According to r²SCAN, NaPd (space group P6_3/mmc) (remark: the magnetic order is undecided) has a magnetization M of 0.1 μ_B/atom.
At the r2SCAN+rVV10 level, beta-Zn2(SeO3)Cl2 shows a magnetization M of 0.0 μ_B/atom.
According to rev-vdW-DF2, Bi3Ir2I3 (space group R32) has a magnetization M of 0.0 μ_B/atom.
At the r²SCAN level, Na2HgCd (space group Fm-3m) shows a magnetization M of 0.0 μ_B/atom.
At the PBEsol level, LaAlGeH (space group P3m1) shows a magnetization M of 0.0 μ_B/atom.
According to r2SCAN+rVV10, ZnC2 (space group P-3m1) has a magnetization M of 0.0 μ_B/atom.
At the r²SCAN level, Ti2Si (space group I4/mcm) shows a magnetization M of 0.0 μ_B/atom.
At the r²SCAN level, LaPd6B2 (space group P6/mmm) shows a magnetization M of 0.0 μ_B/atom.
According to r²SCAN, magnesium orthotitanate (space group Cmmm) has a magnetization M of 0.0 μ_B/atom.
At the r2SCAN+rVV10 level, AuCrTeSe (space group R3m) shows a magnetization M of 0.0 μ_B/atom.
At the r2SCAN+rVV10 level, KInI2Br2 (space group Cc) shows a magnetization M of 0.0 μ_B/atom.
At the r²SCAN level, LiBiS2 (space group Pnma) shows a magnetization M of 0.0 μ_B/atom.
At the r²SCAN level, CaLa3Sb2 (space group I4mm) shows a magnetization M of 0.1 μ_B/atom.
At the r2SCAN+rVV10 level, Tl2PdBr2Cl2 (space group Cmmm) shows a magnetization M of 0.0 μ_B/atom.
At the r²SCAN level, LiCaN (space group P4_2/mmc) shows a magnetization M of 0.0 μ_B/atom.
According to r2SCANh, CsCuS2 (space group Cmcm) has a magnetization M of 0.0 μ_B/atom.
According to r²SCAN, ScZrTcZn (space group F-43m) has a magnetization M of 0.0 μ_B/atom.
At the PBE level, TiRuSn (space group F-43m) shows a magnetization M of 0.0 μ_B/atom.
At the r²SCAN level, Si2ON2 (space group C2/c) shows a magnetization M of 0.0 μ_B/atom.
At the PBE level, Li2CaGa2 (space group I4/mmm) shows a magnetization M of 0.0 μ_B/atom.
According to r²SCAN, TcCdB4 (space group Pbam) has a magnetization M of 0.0 μ_B/atom.
According to r2SCAN+rVV10, orthorhombic SiS2 (space group Ibam) has a magnetization M of 0.0 μ_B/atom.
According to r²SCAN, iridium(III) sulfide (space group Pbcn) has a magnetization M of 0.0 μ_B/atom.
At the r2SCAN+rVV10 level, TlTaBr6Cl2 (space group P-1) shows a magnetization M of 0.0 μ_B/atom.